First-principles data

Compound	Symmetry	Case	Method	Remark	Result	lab value
Fe2 Ir1 Os1 Ta4	R-3m, no. 166	-3.6% uniaxial strain along [0001], other dimensions held	PW91	-	DOS near EF (about ±0.2 eV) 0.787 states/eV per atom; spin polarisation in the vicinity of the Fermi level 25.55 %; largest on-site spin moment 1.753 μB	-
As1 Cu4 Sb1	P4mm, no. 99	-	LDA	-	DOS near EF (about ±0.2 eV) 0.341 states/eV per atom	-
Ba2FeNbO6 (barium ferroniobate)	P4/mmm, no. 123	-	PBE	not the ground state	DOS near EF (about ±0.2 eV) 0.243 states/eV per atom; spin polarisation in the vicinity of the Fermi level -42.46 %; largest on-site spin moment 3.427 μB	-
W3Ag	P2/m	at 7.5 GPa	rev-vdW-DF2	-	DOS near EF (about ±0.2 eV) 0.627 states/eV per atom	-
O4 Ta1 Ti1	P-4m2, no. 115	-	r2SCAN	-	DOS near EF (about ±0.2 eV) 0.335 states/eV per atom; spin polarisation in the vicinity of the Fermi level 77.48 %; largest on-site spin moment 0.632 μB	-
Cd1 Li3	Fm-3m, no. 225	-	LDA (VWN)	-	DOS near EF (about ±0.2 eV) 0.455 states/eV per atom; average band velocity magnitude at EF 7.699 10⁵ m/s	-
Fe1 Ni2 Pd1	R3m, no. 160	-	WC	-	DOS near EF (about ±0.2 eV) 1.250 states/eV per atom; average band velocity magnitude at EF 2.537 10⁵ m/s; spin polarisation in the vicinity of the Fermi level -71.55 %; largest on-site spin moment 2.837 μB	-
Mo1 Nb1 Se3 Te1	P3m1, no. 156	-1% biaxial strain in the (0001) plane	rev-vdW-DF2	-	DOS near EF (about ±0.2 eV) 0.724 states/eV per atom; E(ε) − E(0) 2.940 meV atom⁻¹; mean in-plane normal stress in the tension-positive convention -1.707 GPa	-
Se1 Sn1 Te1	-	free-standing 2D crystal, +1.2% biaxial strain in its plane	LDA	-	DOS near EF (about ±0.2 eV) 0.365 states/eV per atom; E(ε) − E(0) 2.579 meV atom⁻¹; mean normal membrane stress (tension positive) 0.815 N/m	-
Gd1 Ru2	Fd-3m, no. 227	-	LDA	-	DOS near EF (about ±0.2 eV) 1.026 states/eV per atom; spin polarisation in the vicinity of the Fermi level 20.80 %; largest on-site spin moment 6.787 μB	-
As1 Ni2 Sb1	P-6m2, no. 187	-	SCAN	-	DOS near EF (about ±0.2 eV) 0.440 states/eV per atom; average band velocity magnitude at EF 6.583 10⁵ m/s	-
H3 Sb1 Zr1	Cmcm, no. 63	-	PW91	-	DOS near EF (about ±0.2 eV) 0.231 states/eV per atom	-
Bi1 Pb1	Fm-3m, no. 225	-	MS2	doubtful: the k-mesh, or the interpolation on it, may be too coarse	DOS near EF (about ±0.2 eV) 0.663 states/eV per atom; average band velocity magnitude at EF 13.42 10⁵ m/s	-
Ag2 Cl1 H2 P1	Amm2, no. 38	-	r²SCAN+D3(BJ)	-	DOS near EF (about ±0.2 eV) 0.063 states/eV per atom	-
In1 Pb1 Se2	P4/mmm, no. 123	-	AM05	-	DOS near EF (about ±0.2 eV) 0.321 states/eV per atom; average band velocity magnitude at EF 5.972 10⁵ m/s	-
HfTiW2Si4	Pm	-	r2SCAN	-	DOS near EF (about ±0.2 eV) 0.282 states/eV per atom	-
ZrNiSi2	P4/mmm	on the lattice of TiNiSi2	WC	-	DOS near EF (about ±0.2 eV) 0.390 states/eV per atom; average band velocity magnitude at EF 5.322 10⁵ m/s; largest on-site spin moment 0.000 μB	-
Hf1 Pt2 Te6	C2/m, no. 12	-	PBE+D3(BJ)	-	DOS near EF (about ±0.2 eV) 0.307 states/eV per atom	-
As1 Ga2 N1	R3m, no. 160	on the lattice of Ga2NP	r2SCAN	-	DOS near EF (about ±0.2 eV) 0.103 states/eV per atom	-
N5 Ti2 V1 Zr2	R-3m, no. 166	+0.8% biaxial strain in the (0001) plane	r²SCAN+rVV10	-	DOS near EF (about ±0.2 eV) 0.473 states/eV per atom	-
Cu (copper)	I4/mmm, no. 139	-	LDA	-	DOS near EF (about ±0.2 eV) 0.298 states/eV per atom; average band velocity magnitude at EF 11.02 10⁵ m/s	-
Sc2AgGeN4	P-6m2	-	LDA	doubtful	DOS near EF (about ±0.2 eV) 0.208 states/eV per atom	-
Li1 Mg1	Pm-3m, no. 221	on the lattice of MgAg	revPBE	-	DOS near EF (about ±0.2 eV) 0.406 states/eV per atom; average band velocity magnitude at EF 9.271 10⁵ m/s	-
Co1 Fe1	Pm-3m, no. 221	-2% uniaxial strain along [111]	WC	-	DOS near EF (about ±0.2 eV) 0.755 states/eV per atom; spin polarisation in the vicinity of the Fermi level -64.55 %; largest on-site spin moment 2.691 μB	unstrained Co1 Fe1 (Pm-3m): ordered moment = 2.8 μB (for Fe, ordered alloy, approximate, neutron diffraction and magnetization)
AuCuIn	F-43m	-	RPBE	-	DOS near EF (about ±0.2 eV) 0.424 states/eV per atom	-
C3 Hf2 Pb3 Sn2	R3m, no. 160	-	LDA	-	DOS near EF (about ±0.2 eV) 0.515 states/eV per atom	-
Ge2 Mo1 Ni3 Si2	Pm, no. 6	on the lattice of CoNi3Ge2Si2	PBE	-	DOS near EF (about ±0.2 eV) 0.493 states/eV per atom	-
Al2 C1 Co6	P4/mmm, no. 123	-	PBEsol	-	DOS near EF (about ±0.2 eV) 1.002 states/eV per atom; spin polarisation in the vicinity of the Fermi level -64.52 %; largest on-site spin moment 1.051 μB	-
In5 N2 Sb3	I-4m2, no. 119	-	LAK	-	DOS near EF (about ±0.2 eV) 0.273 states/eV per atom	-
CoB (cobalt monoboride)	Pnma, no. 62	+2.4% uniaxial strain along [010]	PBE	doubtful	DOS near EF (about ±0.2 eV) 0.183 states/eV per atom	-
Ti1 Zn1	P-6m2, no. 187	-	PBE	-	DOS near EF (about ±0.2 eV) 0.623 states/eV per atom; average band velocity magnitude at EF 3.606 10⁵ m/s	-
Fe2PtPd	P4/mmm	-	SCAN	-	DOS near EF (about ±0.2 eV) 0.606 states/eV per atom; average band velocity magnitude at EF 4.918 10⁵ m/s; spin polarisation in the vicinity of the Fermi level -58.14 %; largest on-site spin moment 3.265 μB	-